Computed values

With r2SCAN, we obtain for Ni_Hf in monoclinic hafnium(IV) oxide (space group P21/c) (net spin 1 μB at charge -1 and 2 μB at charge -2) (remark: the spin is unsure; such energies were too low in their lab check) a classical (Franck-Condon) emission energy for radiative electron capture at charge -1 of 2.30 eV and a vertical defect-to-conduction-band transition energy, initial charge -2 of 4.30 eV.